First-principles data

- Bi1 Sb1 Sn2 Te5 (P1), P1 ordering, 67% unlike pairs: PET-OMat-S (machine-learned potential) ΔH$_{f}$ -0.20 eV/atom